Calculated properties

hexagonal intermetallic Ba2Ag3HgGa6 in #187 by HSE12s (remark: doubtful) -> mixing energy relative to BaAg2Ga3 and BaHg2Ga3 in the P6/mmm structure -5.132 meV/atom